First-principles data

We ran PET-OMat-S (machine-learned potential) on Ca4Zn2Ni3Ru [Cm] and found that its formation energy is -0.19 eV per atom.

When NaLi2Se9 [Imm2] is calculated with r²SCAN+D3(BJ)-ATM, the formation energy is -0.46 eV per atom.

When In2SbGaAlAs5 [Cm] is calculated with r²SCAN, the formation energy is -0.25 eV per atom.

We ran PET-OMAD-S (machine-learned potential) on VTaNbIr [F-43m] and found that its formation energy is -0.34 eV per atom.

We ran HSE06 on K4AuHCl2 [P2/m] and found that its formation energy is -1.11 eV per atom.

We ran r²SCAN-L on MoNi5 [Cmmm] (remark: doubtful: it includes the strain energy of another functional's geometry) and found that its formation energy is -0.02 eV per atom.

When In5As3S2O [Pmm2] is calculated with PBEsol+D3(BJ) (remark: doubtful: it includes the strain energy of another functional's geometry), the formation energy is -0.40 eV per atom.

When ZrPdIn2 [P4/mmm] is calculated with PET-MAD-S 1.6 (machine-learned potential), the formation energy is -0.50 eV per atom.

We ran optB86b-vdW on LiNb3O8 [Cm] (remark: doubtful: it includes the strain energy of another functional's geometry) and found that its formation energy is -2.63 eV per atom.

We ran r²SCAN on TiV2N [P4/nmm] and found that its formation energy is -1.00 eV per atom.

When SP2O6F2 [P-3] is calculated with SevenNet-l3i5+D3(BJ) (machine-learned potential), the formation energy is -1.62 eV per atom.

We ran HSE06 on Ba2SrRuO6 [I4/m] (remark: not the ground state) and found that its formation energy is -2.11 eV per atom.

We ran LDA on KNaAu2Se2 [Amm2] (remark: doubtful: it includes the strain energy of another functional's geometry) and found that its formation energy is -0.56 eV per atom.

When CuC2As3 [Cmcm] is calculated with HSE06+D3(BJ), the formation energy is 1.06 eV per atom.

We ran rev-vdW-DF2 on LuSbSe [I4/mmm] and found that its formation energy is -1.16 eV per atom.

When Mn3Sn2Al [Cmmm] is calculated with r²SCAN+rVV10 (remark: not the ground state), the formation energy is -0.03 eV per atom.